## TiFeBa2O6 [R3m, No. 160]
r2SCAN results
magnetic moment: 0.00 μB/atom

## NiSr2O2Cl2 [I4/mmm, No. 139]
PBE results
magnetic moment: 0.13 μB/atom

## ReGa2Ge [P42nm]
PBE results
magnetic moment: 0.00 μB/atom

## L12 Pd3Lu
PBE results
magnetic moment: 0.00 μB/atom

## K2Nb2WO9 [P21/m]
r2SCAN results
magnetic moment: 0.00 μB/atom

## Cr5TlTe2Se6 [C2/m, No. 12]
PBE results
magnetic moment: 0.00 μB/atom

## PaIr2Ga [P63/mmc]
PBEsol results
magnetic moment: 0.00 μB/atom

## PdBa8Te5O24 [R3m, No. 160]
r2SCAN results
magnetic moment: 0.00 μB/atom

## TiCrO3 [R3c, No. 161]
r²SCAN+rVV10 results
magnetic moment: 0.80 μB/atom

## AuYbSi [P63/mmc, No. 194]
r2SCAN results
magnetic moment: 0.16 μB/atom

## Ta2GeC [P63/mmc, No. 194]
PBE results
magnetic moment: 0.00 μB/atom

## AlB2-type niobium diboride
PBE results
magnetic moment: 0.00 μB/atom

## IrTh2Te [P63/mmc, No. 194]
PBE results
magnetic moment: 0.00 μB/atom

## EuLu2Pt2 [Cmmm]
r2SCAN results
magnetic moment: 0.00 μB/atom

## CsCuZn2Se3 [Ama2]
PBEsol results
magnetic moment: 0.00 μB/atom

## MgSeO3·6H2O [R3, No. 146]
r²SCAN+rVV10 results
magnetic moment: 0.00 μB/atom

## potassium trifluoromethanolate [Pnma, No. 62]
PBE0 results
magnetic moment: 0.00 μB/atom

## NbTi8C [R-3m, No. 166]
r2SCAN results
magnetic moment: 0.00 μB/atom

## K2Te2O7 [Imma, No. 74]
r2SCAN results
magnetic moment: 0.00 μB/atom

## AgBiS2 [R-3m]
r²SCAN+rVV10 results
magnetic moment: 0.00 μB/atom

## Th2Co17 [R-3m]
r2SCAN results
magnetic moment: 1.40 μB/atom
experiment: saturation moment per atom 1.27 μB (Th2Zn17 type, 0 K)

## Y2ZnFeO6 [P21/c]
r²SCAN+U results
magnetic moment: 0.40 μB/atom

## CoNa3O4 [Pmn21, No. 31]
r2SCAN results
magnetic moment: 0.00 μB/atom

## Mn2CrNbO6 [R3]
r²SCAN+U results
magnetic moment: 0.00 μB/atom

## CoMnS2 [Pmc21]
r2SCAN results
magnetic moment: 0.50 μB/atom

## HfEu2BaO6 [C2/m, No. 12]
r2SCAN results
remark: the magnetic order is undecided
magnetic moment: 1.20 μB/atom

## Be4NbSi [P-6m2, No. 187]
r2SCAN results
magnetic moment: 0.00 μB/atom

## Al5W8Ta2 [Cmmm, No. 65]
PBE results
magnetic moment: 0.00 μB/atom

## K4CO5 [P21/m, No. 11]
PBEsol results
magnetic moment: 0.00 μB/atom

## LiB12C2 [Pm]
r2SCAN results
magnetic moment: 0.00 μB/atom

## Rh3EuB2H2 [Cmmm, No. 65]
r2SCAN results
magnetic moment: 0.86 μB/atom

## SnSrSe2 [Pmm2, No. 25]
r²SCAN+rVV10 results
magnetic moment: 0.00 μB/atom